First-principles data

## amorphous In-Ga-Zn-O (In:Ga:Zn = 3:2:1), In atom (bonded to 6 O; 3.11 Å from the defect) at an O vacancy holding one H (charge -1; as H on metal; the missing O was bonded to 1 In, 1 Ga and 1 Zn; nearest metals In at 1.7 Å, Ga at 1.8 Å, Ga at 2.7 Å, Ga at 3.1 Å and In at 3.7 Å)
HSE06 on r2SCAN geometries results
remark: such values missed their lab check, which had only other elements; a learned potential made the glass; metals trap two of the electrons, and in HSE06 such forms are almost never as stable as charge +1; includes a lasting rearrangement of the glass; the sign means little, as η is near 1
¹¹⁵In quadrupolar coupling constant C_Q: -169 MHz

## glassy Zr2Al2O7, one Kr atom, at one cell's bottleneck, in a ring of 2 Al, 3 Zr and 5 O atoms, centred 1.44 Å from the nearest atom of the undisturbed glass, closest contact Kr to O 2.47 Å
r2SCAN on r2SCAN+rVV10 geometries results
remark: not checked against measurements; a learned potential made the glass; bonds of the glass change; a lower path may be missing
activation energy of permeability (peak of the lowest-barrier path across the glass, gas-phase reference): 7.60 eV
Ea for diffusion (highest transition state on the easiest route through the glass vs. the most stable site): 4.44 eV

## freestanding (101)-oriented tetragonal Hf0.5Zr0.5O2 (P42/nmc) thin film with a thickness of 6 cation layers, indexed on a 3.6 × 3.6 × 5.2 Å cell, Hf and Zr in alternate planes, 1×2 cell, bare, doped with 2 Y for Hf and 1 O vacancy per 90 Å² cell, dopants in the middle layers
LDA on r2SCAN+rVV10 geometries results
remark: not checked against measurements
solution energy relative to bixbyite Y2O3 and monoclinic HfO2: -0.128 eV per Y

## bare Cu(100), Xe atom (bonded to Cu of the surface) of reacted XeF2 (split into Xe (on Cu) and 2 × F (on Cu)), coverage 0.99 per nm²
RPBE ΔSCF on r2SCAN+rVV10 geometries results
remark: not checked against measurements; other products may be lower
work-function-corrected Xe 3d5/2 binding energy shift vs. Xe with 2 bonded F neighbours in XeF2 vapour (Φ of the adsorbate-free surface added): -4.88 eV

## Ta [P42/mnm], He trapped at a vacancy, the lowest of the inequivalent Ta sites, He next to 2 Ta, including the vacancy's formation, He taken from He gas
r2SCAN+rVV10 on rescaled r2SCAN geometries results
remark: not checked against measurements
E_sol (no ZPE): 4.95 eV
ΔE_sol (with r2SCAN ZPE correction): 5.02 eV

## antipolar o-Hf0.5Zr0.5O2 (Pbca) with 6.25% of cation sites occupied by Sr and 12.5% by Ta, zero external stress, random alloy modelled by one Hf13Zr13Ta4Sr2O64 SQS
HSE06 on r2SCAN+rVV10 geometries results
remark: not checked against measurements
energy relative to the polar o-phase (Pca2_1): -6.4 meV per formula unit

## cleavage of the Ge–Se bond by HF in water for the GeH2(OH)-SeGeH3 cluster model of GeSe, 3 extra explicit H2O, [etchant] = 1 M, associative pathway
ωB97M-V/SMD//B3LYP-D4 results
remark: this method missed its lab check
G(reactant complex) − G(separated reactants) at 25 °C: 20.4 kJ/mol
Gibbs free energy of the first transition state (Ge-F bond formation and 2 H transfers) relative to the separated reactants at 25 °C: 58.2 kJ/mol
ΔG(INT) vs. separated reactants (adduct, 25 °C): 54.3 kJ/mol
Gibbs energy of the Ge–Se cleavage transition state (TS2) at 25 °C measured from the reactants at infinite separation: 65.4 kJ/mol
relative free energy of the product complex (PC) at 25 °C, with the sum of the isolated reactants set to zero: 36.9 kJ/mol

## non-crystalline Ga2O3, Ga atom (with a share of the trapped electrons; neighbours O at 1.90, 1.90 and 1.91 Å; nearest metal Ga at 2.41 Å; 1.65 Å from the defect) at an O vacancy holding one H (charge -1; as H on metal; the missing O was bonded to 3 Ga; nearest metals Ga at 1.7 Å, Ga at 1.7 Å, Ga at 2.0 Å, Ga at 3.3 Å and Ga at 3.3 Å)
LAK ΔSCF on r2SCAN geometries results
remark: not checked against measurements; a learned potential made the glass; metals trap two of the electrons; without the cell's charged background, about 0.2 eV higher per unit of positive charge
Ga 2p XPS binding energy shift vs. the mean over Ga atoms in the defect-free film: -1.09 eV

## reaction of SiF2(NH2)(NHSiH3) with H2O2 in water to give SiH3(NH2) and SiF2(NH2)(OOH), solutes in molecular (undissociated) form, 1 M in pure water, implicit solvation only
r2SCAN-D4/SMD//B3LYP-D4 results
remark: checked against only a few measurements
free-energy change ΔG from reactants to products at 25 °C: -9.2 kJ/mol

## O interstitial in amorphous Ga-Zn-O (Ga:Zn = 1:2), mean value over the sites
HSE06 hybrid DFT results
remark: a learned potential made the glass; not checked against measurements, and a related check on crystals missed
(0/-2) charge transition level above the VBM: 1.42 eV

## the reaction Al(CH3)I* → AlI* + CH3* on Al-terminated D023-ZrAl3(110)
optB88-vdW//rev-vdW-DF2 results
remark: this method puts whole depositions too far uphill
reaction energy for separately adsorbed reactants and products: 0.36 eV

## (101) face of alpha-cristobalite SiO2 carrying 4.9 hydroxyls per square nanometre as single silanols, C atom (in C6H19BHfN3O2; bonded to 3 H and N; one of 6 alike) of the adsorbed product of the step B-O-H* + Hf(NMe2)4 → B-O-Hf(NMe2)3* + HNMe2 (earlier: BCl3 binds at O-H and loses Cl as HCl, then H2O replaces the grafted group's Cl with OH, releasing HCl (twice)), surface concentration Γ = 0.61 nm⁻²
r2SCAN ΔSCF on r2SCAN+rVV10 geometries results
remark: not checked against measurements; the product may have lower forms
core-level shift of C 1s, referenced to C bonded to 3 H and N in isolated Hf(NMe2)4, mean of 8 such atoms: -0.16 eV
initial-state part of the C 1s shift relative to C bonded to 3 H and N in gaseous Hf(NMe2)4, a mean over 8 such atoms: 0.31 eV
ΔEFS for C 1s relative to C bonded to 3 H and N in gaseous Hf(NMe2)4, mean of 8 such atoms: -0.47 eV

## bare RuAl(110), F atom (bonded to C; one of 6 alike) of intact adsorbed hexafluorobutadiene, coverage 1.00 per nm²
RPBE ΔSCF on r2SCAN+rVV10 geometries results
remark: not checked against measurements; at best metastable, as a reacted form is lower
ΔEB(F 1s) + Φ(adsorbate-free surface), relative to the average over 6 F bonded to C in gaseous C4F6: -3.72 eV

## Pt [Fm-3m], free-standing 1.13 nm thick (111) film, 5 atomic layers, with 7.5 Cl atoms/nm² adsorbed in an ordered layer on the top face
PBEsol + non-self-consistent spin-orbit coupling results
density of states at the Fermi energy per conductor atom: 1.83 states/(eV atom)

## ZrSiO4 [I41/amd], F on O's site next to a vacancy of Zr, charge -3, atom: Si with 3 O at 1.60 Å and 1 F at 1.62 Å, 1.6 Å from the defect
r2SCAN ΔSCF results
remark: such values missed their lab check; the frozen core may make Si's shifts 10 to 20% too large
Si 2p core-level binding energy shift from the defect-free crystal: 0.07 eV
initial-state contribution to the Si 2p core-level shift relative to the perfect crystal: -0.08 eV
final-state contribution to the Si 2p core-level shift relative to the perfect crystal: 0.15 eV

## amorphous GeS2, one Cl2 molecule, at one cell's bottleneck, centred 2.29 Å from the nearest atom of the undisturbed glass, closest contact Cl to S 2.82 Å
r2SCAN on r2SCAN+rVV10 geometries results
remark: not checked against measurements; a learned potential made the glass; for the intact gas, which may also react with the glass
activation energy of permeability (peak of the lowest-barrier path across the glass, gas-phase reference): 1.46 eV
Ea for diffusion (highest transition state on the easiest route through the glass vs. the most stable site): 1.60 eV

## CH3CH(CH2)CH3 ligand loss, Al(CH3CH(CH2)CH3)3* → Al(CH3CH(CH2)CH3)2* + CH3CH(CH2)CH3*, on the Al/Sc-terminated Al3Sc(111) surface carrying 5.4 preadsorbed I atoms per nm², slab cell with a surface area of 2.03 nm²
harmonic transition-state theory on rev-vdW-DF2 results
remark: this method missed its lab check on clean surfaces' barriers; the saddle has no imaginary mode on a rigid slab; may be too fast, as any rise to the separated fragments isn't counted
log10 k_fwd (s⁻¹) at 200 °C: 2.4
log10 k_fwd (s⁻¹) at 300 °C: 4.0
log10 k_fwd (s⁻¹) at 400 °C: 5.2

## gaseous NiH(dmamp), name: (1-dimethylamino-2-methyl-2-propoxo)hydridonickel
ωB97X-D3(BJ) results
center–ligand internuclear distance R(Ni–H): 1.563 Å
interatomic distance d(Ni-O): 1.808 Å
interatomic distance d(Ni-N): 2.080 Å
hydrogen–nickel–nitrogen angle: 107 deg
hydrogen–nickel–oxygen angle: 152 deg
nitrogen–nickel–oxygen angle: 88 deg

## a shorted capacitor of polar (Pca21) Hf0.5Zr0.5O2 (001) between Ti-ended TiN(111) electrodes, 8 cation planes thick, ordered alloy, rock-salt TiN strained to fit the film, abrupt single-domain model, polarization counted from cubic fluorite, with 1/6 O added for each outermost cation at its top interface, at the top electrode
PBEsol on r2SCAN+rVV10 geometries results
remark: the same calculation in r2SCAN+rVV10 missed its lab check; sensitive to spin; includes any change in the interface's bonding
change in electron Schottky barrier height on polarization reversal (P away from minus toward the electrode): 0.12 eV

## Hf [P63/mmc], Ta diffusion via vacancies, substituting for Hf, as a complex with a vacant Hf site
r2SCAN meta-GGA results
magnetic moment of Ta at the transition state: 0 μ_B
saddle-point relaxation volume: -13.5 Å^3
d_min(Ta-Hf) at the TS: 2.69 Å

## the gas-phase dissociation MgCp(tBu)⁻ → Mg(tBu)⁻ + Cp
ωB97M-V//ωB97X-D3(BJ) results
remark: not checked against measurements; the ion is at best metastable
energy of dissociation at 0 K: 2.53 eV

## amorphous Ga-Zn mixed oxide with a molar Ga-to-Zn ratio of 2:1, Ga atom (bonded to 5 O at 1.84 to 2.34 Å), pristine structure from quench run 5
r2SCAN meta-GGA results
remark: such values missed their lab check; a learned potential made the glass
⁷¹Ga NMR quadrupolar coupling parameter C_Q: 26.0 MHz
electric field gradient asymmetry parameter: 0.82

## TiCl4 adsorbed on the Al-terminated Al3Ti(110) surface precovered with 17.1 Al atoms/nm², slab cell with a surface area of 1.4 nm²
optB88-vdW//rev-vdW-DF2 results
remark: the same calculation in rev-vdW-DF2 missed its lab check on clean surfaces; includes a transfer of charge that depends on the cell, and is probably overstated; it binds differently on the clean surface
adsorption energy difference from the bare surface (positive if weaker): 1.69 eV

## Si(110) with an on-top H monolayer (one per top Si) in which F replaces H at an areal density of 2.4 nm⁻², recoil ejection of SiF from the surface, T = 0 K, supercell area 1.25 nm², one trajectory following a 10.07 eV outward normal recoil of the whole SiF species, with its Si atom 1.31 Å deeper than the topmost atom and 3 Si–Si bonds to the surface
r2SCAN molecular dynamics results
maximum slab-atom displacement d_max as the SiF clears the surface: 0.56 Å